Simulation summary

transition-state theory on HSE06-D3(BJ)//r²SCAN+rVV10 predicts that the reaction O-H* + MoO2Cl2 → O-MoO2Cl* + HCl at a full inhibitor layer of bis(dimethylamino)dimethylsilane (bound by SiMe2(NMe2)2 + H* → SiC4H12N* + C2H7N; 2.0 per nm²) on β-Si3N4(0001) with 6.0 OH and 6.0 NH per nm² (1.50 nm² cell, gas at 10 Pa) (remark: not checked against measurements; an unconfirmed saddle; the slab has a lower form; with estimated vibrations) has a lg(r_net / s⁻¹) per site, competing pathways excluded, T = 250 °C of -10.8, a lg(r_net / s⁻¹) per site, competing pathways excluded, T = 400 °C of -8.7 and a lg(r_net / s⁻¹) per site, competing pathways excluded, T = 550 °C of -7.4.
transition-state theory on r²SCAN+rVV10 predicts that the reaction [C4H9O3P]H* + Ru(EtCp)2 → [C4H9O3P]Ru(EtCp)* + EtCpH (Ru(EtCp)2 = bis(ethylcyclopentadienyl)ruthenium) at a full inhibitor layer of butylphosphonic acid (bound by BuPO3H2 + OH* → PC4H10O3* + H2O; 3.4 per nm²) on OH-terminated amorphous SiO2 (4.1 OH nm⁻²) (1.45 nm² cell, gas at 10 Pa) (remark: not checked against measurements; an upper limit; assumes that the by-product leaves freely; from a constrained structure, not a true saddle; one patch of a glass that a learned potential made; the final products' energy is unknown; the slab has a lower form; with estimated vibrations) has a lg(r_net / s⁻¹) per site, competing pathways excluded, T = 150 °C of -29.7, a lg(r_net / s⁻¹) per site, competing pathways excluded, T = 250 °C of -24.6 and a lg(r_net / s⁻¹) per site, competing pathways excluded, T = 350 °C of -21.2.
transition-state theory on rev-vdW-DF2//r²SCAN+rVV10 gives the reaction [C4H9S]* + MoO2Cl2 → Cl* + [C4H9S]MoO2Cl at a full inhibitor layer of butanethiol (bound by BuSH → C4H9S* + ½ H2; 6.1 per nm²), less one molecule per cell, on bare Cu(111) slab (1.48 nm² cell, gas at 10 Pa) (remark: not checked against measurements; from a constrained structure, not a true saddle; the top may be a constrained point on the way into the layer; with estimated vibrations) a lg(r_net / s⁻¹) per site, competing pathways excluded, T = 250 °C of 1.3, a lg(r_net / s⁻¹) per site, competing pathways excluded, T = 400 °C of 1.5 and a lg(r_net / s⁻¹) per site, competing pathways excluded, T = 550 °C of 1.2.
transition-state theory on ωB97M-V//r²SCAN+rVV10 predicts that the reaction O-H* + HfCp(NMe2)3 → O-Hf(C5H5)(NMe2)2* + HNMe2 (HfCp(NMe2)3 = (cyclopentadienyl)tris(dimethylamido)hafnium) at a full inhibitor layer of pyrrole (bound by pyrrole + OH* → C4H4N* + H2O; 3.3 per nm²), less one molecule per cell, on amorphous HfO2 with 6.7 OH per nm² (1.19 nm² cell, gas at 10 Pa) (remark: not checked against measurements; a spectator ligand has slipped on or left its metal; an unconfirmed saddle; one patch of a glass that a learned potential made; the separated products may be too high; with estimated vibrations) has a lg(r_net / s⁻¹) per site, competing pathways excluded, T = 150 °C of -6.4, a lg(r_net / s⁻¹) per site, competing pathways excluded, T = 250 °C of -4.9 and a lg(r_net / s⁻¹) per site, competing pathways excluded, T = 350 °C of -5.1.